Relaxed structures from a DFT study of the reaction O-H* + O-Ti(OMe)3* → (O)2Ti(OMe)2* + MeOH (later ligand exchange; following O-H* + Ti(OMe)4 → O-Ti(OMe)3* + MeOH; the grafted Ti is bonded to one O and one OH of the surface) on hydroxylated anatase TiO2(001), with 4.7 terminal OH per nm²

They can include metastable forms and reference structures, such as a clean host or a free molecule. Learned potentials proposed many of the starting structures, and made any amorphous part.

A slab (C3H20O81Ti37), relaxed in r2SCAN+rVV10 with the first 63 atoms held:
141
Lattice="11.3252 0 0 0 11.3252 0 0 0 27.5" pbc="T T F"
H 8.209 0.358 6
H 1.219 0.565 6.51
H 5.074 3.08 6.616
O 7.602 0.597 6.709
H 11.316 2.146 6.725
O 0.296 0.587 6.818
O 3.492 0.589 6.821
H 3.692 1.567 6.768
H 7.426 2.144 6.76
O 11.254 3.138 6.788
O 4.137 3.077 6.883
O 7.269 3.125 6.881
O 0.017 5.879 7.621
O 3.733 5.895 7.627
O 7.56 5.909 7.598
O 11.28 9.149 7.622
O 3.805 9.166 7.598
O 7.571 9.197 7.658
Ti 11.31 4.165 8.206
Ti 3.755 10.856 8.22
Ti 7.536 10.867 8.233
Ti 3.772 4.221 8.28
Ti 7.527 4.213 8.252
Ti 11.322 10.812 8.269
Ti -0.001 7.499 8.414
Ti 3.772 7.538 8.405
Ti 7.549 7.511 8.417
O 5.666 11.151 8.643
O 1.909 3.917 8.657
O 9.411 4.004 8.693
O 9.453 11.131 8.65
O 5.644 4.198 8.778
O 5.663 7.532 8.775
O 9.434 7.519 8.785
O 1.884 7.566 8.78
O 1.871 10.9 8.752
O 3.765 3.738 10.233
O 7.541 3.722 10.218
O 11.323 3.737 10.187
O 7.551 11.246 10.197
O 11.315 11.25 10.237
O 3.781 11.277 10.204
O 3.774 7.502 10.328
O 7.546 7.479 10.333
O 11.324 7.494 10.337
Ti 1.874 3.714 10.639
Ti 9.431 3.734 10.633
Ti 5.655 11.305 10.639
Ti 9.438 11.298 10.65
Ti 5.659 3.75 10.664
Ti 1.887 7.501 10.727
Ti 5.658 7.518 10.728
Ti 9.437 7.509 10.728
Ti 1.89 11.271 10.658
O 1.876 1.839 11.058
O 5.665 1.846 11.059
O 9.434 1.844 11.06
O 1.883 5.615 11.093
O 5.657 5.631 11.125
O 9.435 5.617 11.103
O 1.894 9.389 11.119
O 5.66 9.404 11.093
O 9.427 9.398 11.096
O 5.651 11.285 12.605
O 9.442 11.3 12.641
O 1.883 3.721 12.667
O 5.66 3.722 12.698
O 9.424 3.726 12.673
O 1.907 7.5 12.691
O 5.659 7.52 12.693
O 9.402 7.51 12.682
O 1.894 11.297 12.654
Ti 1.899 9.417 13.032
Ti 5.661 9.41 13.025
Ti 9.427 9.423 13.021
Ti 5.657 1.829 13.079
Ti 1.886 1.863 13.114
Ti 9.447 1.877 13.103
Ti 1.874 5.605 13.117
Ti 5.655 5.595 13.121
Ti 9.421 5.611 13.111
O -0.001 9.363 13.377
O 3.782 9.413 13.429
O 7.541 9.42 13.422
O 3.773 1.827 13.535
O 7.562 1.8 13.508
O 11.323 1.813 13.542
O 3.77 5.631 13.546
O 11.312 5.615 13.513
O 7.526 5.624 13.562
O 5.68 1.432 14.973
O 9.423 5.837 15.05
O 5.663 9.445 14.991
O 9.432 9.417 14.965
O 1.892 9.466 14.975
O 1.905 1.745 15.105
O 9.413 1.796 15.117
O 1.883 5.798 15.081
O 5.637 5.822 15.104
Ti 0 9.353 15.268
Ti 3.773 9.421 15.345
Ti 7.55 9.405 15.339
Ti 3.8 1.406 15.512
Ti 7.558 1.396 15.467
Ti 0.016 1.57 15.536
Ti 11.289 5.804 15.518
Ti 3.761 6.065 15.51
Ti 7.539 6.061 15.544
O 0.036 7.677 15.868
O 11.299 11.167 15.897
O 0.036 3.896 15.979
O 3.74 7.763 16.105
O 7.556 7.773 16.137
O 7.617 11.056 16.13
O 3.744 11.052 16.163
O 4.137 2.458 16.919
O 7.162 2.508 16.894
H 4.045 3.458 16.931
H 7.494 4.059 17.007
O 3.714 4.976 16.98
O 7.616 5.049 16.993
H 6.207 2.488 17.104
O 0.009 1.917 17.484
H 2.901 4.822 17.519
O 10.963 5.755 17.503
Ti 0.022 3.879 17.855
H 9.591 7.206 17.999
H 11.139 1.19 18.079
C 10.513 6.768 18.387
O 1.713 4.076 18.523
H 11.277 7.542 18.473
O 10.198 3.71 19.222
H 2.794 2.482 19.257
H 8.43 2.654 19.274
H 8.274 4.415 19.387
H 10.323 6.324 19.366
C 2.342 3.413 19.607
C 8.882 3.559 19.691
H 3.127 4.058 20.008
H 1.619 3.2 20.4
H 8.895 3.488 20.782

A slab (C3H20O81Ti37), relaxed in r2SCAN+rVV10 with the first 63 atoms held:
141
Lattice="11.3252 0 0 0 11.3252 0 0 0 27.5" pbc="T T F"
H 8.209 0.358 6
H 1.219 0.565 6.51
H 5.074 3.08 6.616
O 7.602 0.597 6.709
H 11.316 2.146 6.725
O 0.296 0.587 6.818
O 3.492 0.589 6.821
H 3.692 1.567 6.768
H 7.426 2.144 6.76
O 11.254 3.138 6.788
O 4.137 3.077 6.883
O 7.269 3.125 6.881
O 0.017 5.879 7.621
O 3.733 5.895 7.627
O 7.56 5.909 7.598
O 11.28 9.149 7.622
O 3.805 9.166 7.598
O 7.571 9.197 7.658
Ti 11.31 4.165 8.206
Ti 3.755 10.856 8.22
Ti 7.536 10.867 8.233
Ti 3.772 4.221 8.28
Ti 7.527 4.213 8.252
Ti 11.322 10.812 8.269
Ti -0.001 7.499 8.414
Ti 3.772 7.538 8.405
Ti 7.549 7.511 8.417
O 5.666 11.151 8.643
O 1.909 3.917 8.657
O 9.411 4.004 8.693
O 9.453 11.131 8.65
O 5.644 4.198 8.778
O 5.663 7.532 8.775
O 9.434 7.519 8.785
O 1.884 7.566 8.78
O 1.871 10.9 8.752
O 3.765 3.738 10.233
O 7.541 3.722 10.218
O 11.323 3.737 10.187
O 7.551 11.246 10.197
O 11.315 11.25 10.237
O 3.781 11.277 10.204
O 3.774 7.502 10.328
O 7.546 7.479 10.333
O 11.324 7.494 10.337
Ti 1.874 3.714 10.639
Ti 9.431 3.734 10.633
Ti 5.655 11.305 10.639
Ti 9.438 11.298 10.65
Ti 5.659 3.75 10.664
Ti 1.887 7.501 10.727
Ti 5.658 7.518 10.728
Ti 9.437 7.509 10.728
Ti 1.89 11.271 10.658
O 1.876 1.839 11.058
O 5.665 1.846 11.059
O 9.434 1.844 11.06
O 1.883 5.615 11.093
O 5.657 5.631 11.125
O 9.435 5.617 11.103
O 1.894 9.389 11.119
O 5.66 9.404 11.093
O 9.427 9.398 11.096
O 5.652 11.285 12.605
O 9.442 11.3 12.641
O 1.884 3.72 12.667
O 5.661 3.722 12.697
O 9.424 3.726 12.673
O 1.908 7.501 12.691
O 5.66 7.52 12.694
O 9.403 7.51 12.681
O 1.895 11.296 12.654
Ti 1.899 9.416 13.032
Ti 5.662 9.41 13.025
Ti 9.427 9.422 13.021
Ti 5.659 1.829 13.079
Ti 1.888 1.863 13.114
Ti 9.448 1.876 13.103
Ti 1.874 5.604 13.118
Ti 5.656 5.595 13.122
Ti 9.421 5.61 13.111
O 0 9.364 13.378
O 3.783 9.413 13.429
O 7.542 9.42 13.422
O -0.001 1.814 13.541
O 3.774 1.827 13.535
O 7.562 1.799 13.508
O 3.77 5.631 13.546
O 11.313 5.616 13.512
O 7.527 5.624 13.562
O 5.68 1.432 14.974
O 9.424 5.837 15.049
O 5.664 9.444 14.991
O 9.433 9.415 14.966
O 1.893 9.464 14.975
O 1.906 1.746 15.104
O 9.414 1.796 15.117
O 1.883 5.797 15.081
O 5.638 5.823 15.104
Ti 0.001 9.355 15.268
Ti 3.774 9.42 15.345
Ti 7.551 9.405 15.339
Ti 3.801 1.406 15.513
Ti 7.558 1.396 15.467
Ti 0.017 1.574 15.534
Ti 11.29 5.808 15.519
Ti 3.762 6.065 15.51
Ti 7.54 6.061 15.545
O 0.037 7.677 15.868
O 11.299 11.169 15.892
O 0.035 3.89 15.977
O 3.74 7.763 16.105
O 7.559 7.774 16.139
O 7.618 11.056 16.13
O 3.745 11.052 16.162
O 4.136 2.455 16.923
O 7.164 2.508 16.895
H 4.046 3.455 16.935
H 7.495 4.059 17.008
O 3.716 4.975 16.978
O 7.618 5.048 16.993
H 6.209 2.487 17.106
O 0.014 1.911 17.484
H 2.9 4.818 17.513
O 10.96 5.752 17.498
Ti 0.021 3.872 17.85
H 9.673 7.279 17.983
H 11.142 1.183 18.078
C 10.544 6.766 18.395
O 1.713 4.083 18.514
H 0.03 7.482 18.54
O 10.197 3.708 19.216
H 8.423 2.663 19.268
H 2.766 2.535 19.375
H 8.279 4.422 19.41
H 10.282 6.307 19.35
C 2.331 3.5 19.648
C 8.885 3.557 19.695
H 3.129 4.162 19.994
H 1.607 3.365 20.457
H 8.908 3.469 20.784

A slab (C3H20O81Ti37), relaxed in r2SCAN+rVV10 with the first 63 atoms held:
141
Lattice="11.3252 0 0 0 11.3252 0 0 0 27.5" pbc="T T F"
H 8.209 0.358 6
H 1.219 0.565 6.51
H 5.074 3.08 6.616
O 7.602 0.597 6.709
H 11.316 2.146 6.725
O 0.296 0.587 6.818
O 3.492 0.589 6.821
H 3.692 1.567 6.768
H 7.426 2.144 6.76
O 11.254 3.138 6.788
O 4.137 3.077 6.883
O 7.269 3.125 6.881
O 0.017 5.879 7.621
O 3.733 5.895 7.627
O 7.56 5.909 7.598
O 11.28 9.149 7.622
O 3.805 9.166 7.598
O 7.571 9.197 7.658
Ti 11.31 4.165 8.206
Ti 3.755 10.856 8.22
Ti 7.536 10.867 8.233
Ti 3.772 4.221 8.28
Ti 7.527 4.213 8.252
Ti 11.322 10.812 8.269
Ti -0.001 7.499 8.414
Ti 3.772 7.538 8.405
Ti 7.549 7.511 8.417
O 5.666 11.151 8.643
O 1.909 3.917 8.657
O 9.411 4.004 8.693
O 9.453 11.131 8.65
O 5.644 4.198 8.778
O 5.663 7.532 8.775
O 9.434 7.519 8.785
O 1.884 7.566 8.78
O 1.871 10.9 8.752
O 3.765 3.738 10.233
O 7.541 3.722 10.218
O 11.323 3.737 10.187
O 7.551 11.246 10.197
O 11.315 11.25 10.237
O 3.781 11.277 10.204
O 3.774 7.502 10.328
O 7.546 7.479 10.333
O 11.324 7.494 10.337
Ti 1.874 3.714 10.639
Ti 9.431 3.734 10.633
Ti 5.655 11.305 10.639
Ti 9.438 11.298 10.65
Ti 5.659 3.75 10.664
Ti 1.887 7.501 10.727
Ti 5.658 7.518 10.728
Ti 9.437 7.509 10.728
Ti 1.89 11.271 10.658
O 1.876 1.839 11.058
O 5.665 1.846 11.059
O 9.434 1.844 11.06
O 1.883 5.615 11.093
O 5.657 5.631 11.125
O 9.435 5.617 11.103
O 1.894 9.389 11.119
O 5.66 9.404 11.093
O 9.427 9.398 11.096
O 5.641 11.294 12.622
O 9.427 11.298 12.634
O 1.889 3.713 12.666
O 5.663 3.722 12.697
O 9.418 3.719 12.672
O 1.912 7.498 12.691
O 5.661 7.526 12.684
O 9.417 7.507 12.688
O 1.875 11.292 12.652
Ti 1.889 9.409 13.031
Ti 5.653 9.416 13.022
Ti 9.42 9.419 13.019
Ti 5.636 1.849 13.087
Ti 1.859 1.857 13.104
Ti 9.421 1.872 13.093
Ti 1.902 5.598 13.119
Ti 5.676 5.611 13.126
Ti 9.45 5.606 13.124
O 3.773 9.399 13.425
O 7.535 9.399 13.415
O 11.317 9.352 13.376
O 3.75 1.795 13.524
O 7.528 1.774 13.52
O 11.299 1.805 13.53
O 0.015 5.594 13.519
O 3.793 5.615 13.553
O 7.562 5.616 13.556
O 1.881 9.458 14.976
O 5.655 9.465 14.986
O 9.424 9.472 14.961
O 5.635 1.642 15.053
O 1.876 1.757 15.104
O 9.386 1.795 15.099
O 1.907 5.802 15.07
O 9.461 5.807 15.071
O 5.684 5.943 15.053
Ti 11.315 9.347 15.264
Ti 3.766 9.434 15.338
Ti 7.544 9.425 15.329
Ti 3.755 1.439 15.502
Ti 7.541 1.438 15.487
Ti 11.295 1.568 15.526
Ti 0.025 5.784 15.533
Ti 3.798 6.108 15.523
Ti 7.573 6.092 15.53
O 11.309 7.665 15.859
O 11.303 11.163 15.884
O 0.01 3.851 15.991
O 3.742 7.816 16.138
O 7.592 7.809 16.13
O 3.726 11.094 16.129
O 7.557 11.097 16.109
O 3.866 2.521 16.986
O 7.298 2.518 16.988
H 4.026 4.135 16.974
H 7.545 4.087 17.016
O 3.9 5.119 16.98
O 7.587 5.082 16.977
H 6.386 2.488 17.315
O 11.144 1.875 17.467
O 0.214 5.728 17.538
H 3.071 2.686 17.551
Ti 0.181 3.794 17.857
H 11.109 1.124 18.063
H 1.137 7.382 18.338
H 10.682 7.404 18.376
O 1.869 3.495 18.513
C 0.242 6.776 18.492
O 10.393 3.923 19.252
H 2.965 5.027 19.35
H 8.667 5.049 19.327
H 8.439 3.294 19.365
H 0.254 6.348 19.497
C 2.483 4.092 19.643
C 9.077 4.112 19.711
H 3.244 3.411 20.034
H 1.745 4.281 20.429
H 9.08 4.13 20.804

A slab (C3H20O81Ti37), relaxed in r2SCAN+rVV10 with the first 63 atoms held:
141
Lattice="11.3252 0 0 0 11.3252 0 0 0 27.5" pbc="T T F"
H 8.209 0.358 6
H 1.219 0.565 6.51
H 5.074 3.08 6.616
O 7.602 0.597 6.709
H 11.316 2.146 6.725
O 0.296 0.587 6.818
O 3.492 0.589 6.821
H 3.692 1.567 6.768
H 7.426 2.144 6.76
O 11.254 3.138 6.788
O 4.137 3.077 6.883
O 7.269 3.125 6.881
O 0.017 5.879 7.621
O 3.733 5.895 7.627
O 7.56 5.909 7.598
O 11.28 9.149 7.622
O 3.805 9.166 7.598
O 7.571 9.197 7.658
Ti 11.31 4.165 8.206
Ti 3.755 10.856 8.22
Ti 7.536 10.867 8.233
Ti 3.772 4.221 8.28
Ti 7.527 4.213 8.252
Ti 11.322 10.812 8.269
Ti -0.001 7.499 8.414
Ti 3.772 7.538 8.405
Ti 7.549 7.511 8.417
O 9.453 11.131 8.65
O 5.666 11.151 8.643
O 1.91 3.917 8.657
O 9.411 4.004 8.693
O 5.644 4.198 8.778
O 5.663 7.532 8.775
O 9.434 7.519 8.785
O 1.884 7.566 8.78
O 1.871 10.9 8.752
O 3.765 3.738 10.233
O 7.541 3.722 10.218
O 11.323 3.737 10.187
O 7.551 11.246 10.197
O 11.315 11.25 10.237
O 3.781 11.277 10.204
O 3.774 7.502 10.328
O 7.546 7.479 10.333
O 11.324 7.494 10.337
Ti 1.874 3.714 10.639
Ti 9.431 3.734 10.633
Ti 5.655 11.305 10.639
Ti 9.438 11.298 10.65
Ti 5.659 3.75 10.664
Ti 1.887 7.501 10.727
Ti 5.658 7.518 10.728
Ti 9.437 7.51 10.728
Ti 1.89 11.271 10.658
O 1.876 1.839 11.058
O 5.665 1.846 11.06
O 9.434 1.844 11.06
O 1.883 5.615 11.093
O 5.657 5.632 11.125
O 9.435 5.617 11.103
O 1.894 9.389 11.119
O 5.66 9.404 11.093
O 9.427 9.398 11.096
O 5.652 11.285 12.604
O 9.441 11.3 12.641
O 1.883 3.72 12.667
O 5.66 3.722 12.698
O 9.424 3.726 12.673
O 1.907 7.501 12.691
O 5.659 7.52 12.694
O 9.402 7.51 12.682
O 1.894 11.297 12.654
Ti 1.898 9.417 13.033
Ti 5.66 9.41 13.025
Ti 9.427 9.423 13.022
Ti 5.659 1.829 13.078
Ti 1.886 1.864 13.114
Ti 9.449 1.877 13.103
Ti 1.875 5.605 13.117
Ti 5.655 5.596 13.122
Ti 9.421 5.611 13.112
O -0.001 9.364 13.377
O 3.782 9.414 13.43
O 7.541 9.419 13.422
O 3.773 1.828 13.534
O 7.562 1.802 13.508
O 11.323 1.811 13.543
O 3.77 5.631 13.546
O 11.313 5.614 13.512
O 7.526 5.624 13.562
O 5.679 1.427 14.971
O 5.662 9.446 14.991
O 9.432 9.419 14.965
O 1.892 9.465 14.975
O 1.905 1.744 15.105
O 9.414 1.795 15.118
O 1.883 5.799 15.08
O 5.637 5.82 15.105
O 9.423 5.834 15.05
Ti 0 9.352 15.269
Ti 3.773 9.421 15.346
Ti 7.549 9.406 15.339
Ti 3.8 1.405 15.51
Ti 7.557 1.397 15.466
Ti 0.015 1.567 15.538
Ti 11.29 5.801 15.517
Ti 3.76 6.065 15.512
Ti 7.539 6.061 15.544
O 0.035 7.676 15.865
O 11.3 11.165 15.903
O 0.037 3.897 15.98
O 3.741 7.762 16.104
O 7.556 7.773 16.136
O 7.616 11.057 16.13
O 3.743 11.053 16.164
O 4.142 2.461 16.913
O 7.157 2.51 16.891
H 4.045 3.461 16.927
H 7.492 4.059 17.006
O 3.711 4.977 16.982
O 7.616 5.049 16.993
H 6.201 2.491 17.097
O 0.012 1.92 17.484
H 2.901 4.823 17.526
O 10.97 5.758 17.504
Ti 0.023 3.882 17.858
H 9.601 7.221 17.965
H 11.15 1.191 18.079
C 10.505 6.771 18.38
O 1.715 4.067 18.531
H 11.274 7.537 18.492
H 2.768 2.422 19.195
O 10.201 3.708 19.226
H 8.452 2.621 19.269
H 10.28 6.324 19.35
H 8.263 4.379 19.379
C 2.346 3.353 19.582
C 8.886 3.534 19.687
H 3.155 3.964 19.988
H 1.631 3.135 20.381
H 8.894 3.464 20.778

A slab (C3H20O81Ti37), relaxed in r2SCAN+rVV10 with the first 63 atoms held:
141
Lattice="11.3252 0 0 0 11.3252 0 0 0 27.5" pbc="T T F"
H 8.209 0.358 6
H 1.219 0.565 6.51
H 5.074 3.08 6.616
O 7.602 0.597 6.709
H 11.316 2.146 6.725
O 0.296 0.587 6.818
O 3.492 0.589 6.821
H 3.692 1.567 6.768
H 7.426 2.144 6.76
O 11.254 3.138 6.788
O 4.137 3.077 6.883
O 7.269 3.125 6.881
O 0.017 5.879 7.621
O 3.733 5.895 7.627
O 7.56 5.909 7.598
O 11.28 9.149 7.622
O 3.805 9.166 7.598
O 7.571 9.197 7.658
Ti 11.31 4.165 8.206
Ti 3.755 10.856 8.22
Ti 7.536 10.867 8.233
Ti 3.772 4.221 8.28
Ti 7.527 4.213 8.252
Ti 11.322 10.812 8.269
Ti -0.001 7.499 8.414
Ti 3.772 7.538 8.405
Ti 7.549 7.511 8.417
O 5.666 11.151 8.643
O 1.909 3.917 8.657
O 9.411 4.004 8.693
O 9.453 11.131 8.65
O 5.644 4.198 8.778
O 5.663 7.532 8.775
O 9.434 7.519 8.785
O 1.884 7.566 8.78
O 1.871 10.9 8.752
O 3.765 3.738 10.233
O 7.541 3.722 10.218
O 11.323 3.737 10.187
O 7.551 11.246 10.197
O 11.315 11.25 10.237
O 3.781 11.277 10.204
O 3.774 7.502 10.328
O 7.546 7.479 10.333
O 11.324 7.494 10.337
Ti 1.874 3.714 10.639
Ti 9.431 3.734 10.633
Ti 5.655 11.305 10.639
Ti 9.438 11.298 10.65
Ti 5.659 3.75 10.664
Ti 1.887 7.501 10.727
Ti 5.658 7.518 10.728
Ti 9.437 7.509 10.728
Ti 1.89 11.271 10.658
O 1.876 1.839 11.058
O 5.665 1.846 11.059
O 9.434 1.844 11.06
O 1.883 5.615 11.093
O 5.657 5.631 11.125
O 9.435 5.617 11.103
O 1.894 9.389 11.119
O 5.66 9.404 11.093
O 9.427 9.398 11.096
O 5.651 11.285 12.605
O 9.441 11.299 12.641
O 1.883 3.72 12.667
O 5.661 3.722 12.698
O 9.423 3.726 12.673
O 1.906 7.5 12.691
O 5.659 7.52 12.693
O 9.402 7.51 12.682
O 1.894 11.297 12.655
Ti 1.898 9.417 13.032
Ti 5.66 9.409 13.025
Ti 9.426 9.423 13.021
Ti 5.657 1.829 13.079
Ti 1.886 1.863 13.115
Ti 9.447 1.877 13.103
Ti 1.874 5.604 13.117
Ti 5.655 5.595 13.122
Ti 9.421 5.611 13.112
O -0.001 9.364 13.378
O 3.781 9.413 13.428
O 7.541 9.42 13.422
O 3.773 1.827 13.534
O 7.561 1.8 13.508
O 11.323 1.813 13.542
O 3.769 5.631 13.546
O 11.311 5.615 13.513
O 7.526 5.624 13.562
O 5.679 1.429 14.973
O 5.662 9.444 14.99
O 9.432 9.416 14.966
O 1.892 9.467 14.975
O 1.905 1.745 15.104
O 9.413 1.795 15.117
O 1.882 5.797 15.081
O 5.636 5.821 15.105
O 9.423 5.837 15.05
Ti 0 9.353 15.268
Ti 3.773 9.421 15.345
Ti 7.549 9.405 15.339
Ti 3.8 1.406 15.511
Ti 7.558 1.395 15.467
Ti 0.015 1.57 15.536
Ti 11.289 5.804 15.517
Ti 3.76 6.065 15.511
Ti 7.538 6.061 15.544
O 0.036 7.677 15.866
O 11.299 11.167 15.896
O 0.033 3.894 15.978
O 3.74 7.763 16.104
O 7.556 7.773 16.137
O 7.617 11.055 16.131
O 3.743 11.052 16.163
O 4.139 2.459 16.917
O 7.159 2.508 16.892
H 4.044 3.459 16.93
H 7.493 4.058 17.007
O 3.712 4.977 16.981
O 7.617 5.048 16.993
H 6.203 2.489 17.1
O 0.013 1.916 17.484
H 2.899 4.821 17.52
O 10.96 5.756 17.501
Ti 0.018 3.879 17.853
H 9.619 7.243 17.971
H 11.145 1.187 18.077
C 10.513 6.77 18.384
O 1.709 4.078 18.523
H 11.298 7.519 18.508
O 10.19 3.705 19.215
H 2.784 2.48 19.257
H 8.43 2.635 19.262
H 10.276 6.318 19.349
H 8.26 4.393 19.399
C 2.336 3.414 19.607
C 8.878 3.538 19.688
H 3.125 4.056 20.005
H 1.614 3.205 20.402
H 8.897 3.452 20.778

A slab (C2H16O80Ti37), relaxed in r2SCAN+rVV10 with the first 63 atoms held:
135
Lattice="11.3252 0 0 0 11.3252 0 0 0 27.5" pbc="T T F"
H 8.209 0.358 6
H 1.219 0.565 6.51
H 5.074 3.08 6.616
O 7.602 0.597 6.709
H 11.316 2.146 6.725
O 0.296 0.587 6.818
O 3.492 0.589 6.821
H 3.692 1.567 6.768
H 7.426 2.144 6.76
O 11.254 3.138 6.788
O 4.137 3.077 6.883
O 7.269 3.125 6.881
O 0.017 5.879 7.621
O 3.733 5.895 7.627
O 7.56 5.909 7.598
O 11.28 9.149 7.622
O 3.805 9.166 7.598
O 7.571 9.197 7.658
Ti 11.31 4.165 8.206
Ti 3.755 10.856 8.22
Ti 7.536 10.867 8.233
Ti 3.772 4.221 8.28
Ti 7.527 4.213 8.252
Ti 11.322 10.812 8.269
Ti -0.001 7.499 8.414
Ti 3.772 7.538 8.405
Ti 7.549 7.511 8.417
O 5.666 11.151 8.643
O 1.909 3.917 8.657
O 9.411 4.004 8.693
O 9.453 11.131 8.65
O 5.644 4.198 8.778
O 5.663 7.532 8.775
O 9.434 7.519 8.785
O 1.884 7.566 8.78
O 1.871 10.9 8.752
O 3.765 3.738 10.233
O 7.541 3.722 10.218
O 11.323 3.737 10.187
O 7.551 11.246 10.197
O 11.315 11.25 10.237
O 3.781 11.277 10.204
O 3.774 7.502 10.328
O 7.546 7.479 10.333
O 11.324 7.494 10.337
Ti 1.874 3.714 10.639
Ti 9.431 3.734 10.633
Ti 5.655 11.305 10.639
Ti 9.438 11.298 10.65
Ti 5.659 3.75 10.664
Ti 1.887 7.501 10.727
Ti 5.658 7.518 10.728
Ti 9.437 7.509 10.728
Ti 1.89 11.271 10.658
O 1.876 1.839 11.058
O 5.665 1.846 11.059
O 9.434 1.844 11.06
O 1.883 5.615 11.093
O 5.657 5.631 11.125
O 9.435 5.617 11.103
O 1.894 9.389 11.119
O 5.66 9.404 11.093
O 9.427 9.398 11.096
O 5.653 11.286 12.604
O 9.431 11.3 12.639
O 1.87 3.72 12.673
O 5.66 3.725 12.696
O 9.437 3.727 12.68
O 1.888 7.504 12.69
O 5.655 7.518 12.695
O 9.42 7.514 12.68
O 1.893 11.294 12.652
Ti 1.886 9.409 13.035
Ti 5.655 9.41 13.028
Ti 9.423 9.418 13.024
Ti 5.661 1.831 13.081
Ti 1.886 1.851 13.112
Ti 9.446 1.868 13.1
Ti 1.872 5.594 13.111
Ti 5.656 5.595 13.128
Ti 9.427 5.606 13.114
O 3.774 9.417 13.431
O 7.54 9.414 13.424
O 11.319 9.41 13.406
O 3.773 1.843 13.533
O 7.56 1.822 13.516
O 11.317 5.627 13.529
O 11.319 1.815 13.552
O 3.762 5.62 13.553
O 7.535 5.612 13.568
O 5.677 1.408 14.969
O 9.44 5.923 15.043
O 1.881 9.432 14.979
O 5.656 9.438 14.986
O 9.431 9.408 14.968
O 1.898 1.665 15.08
O 9.42 1.719 15.106
O 5.636 5.825 15.101
O 1.869 5.856 15.073
Ti 3.77 9.412 15.348
Ti 7.544 9.397 15.347
Ti 11.317 9.433 15.317
Ti 0.004 1.437 15.547
Ti 3.796 1.387 15.504
Ti 7.551 1.382 15.475
Ti 3.763 6.066 15.518
Ti 7.548 6.067 15.547
Ti 11.306 6.126 15.51
O 0.009 7.81 16.117
O 3.75 7.754 16.115
O 7.532 7.775 16.146
O 7.598 11.045 16.137
O 11.304 11.071 16.11
O 3.742 11.035 16.164
O 4.113 2.451 16.899
O 7.161 2.5 16.892
H 4.009 3.45 16.92
H 7.511 4.042 17.001
O 3.692 4.964 16.976
O 7.63 5.032 16.97
O 11.247 5.184 17.022
O 0.052 2.378 17.061
H 6.209 2.484 17.114
H 2.944 4.851 17.605
Ti 0.193 3.816 18.153
O 1.894 4.01 18.782
O 10.308 3.707 19.442
H 3.28 2.661 19.483
H 8.473 2.789 19.54
H 8.438 4.565 19.468
C 2.696 3.514 19.838
C 8.969 3.702 19.878
H 3.378 4.3 20.17
H 2.075 3.206 20.683
H 8.949 3.743 20.969
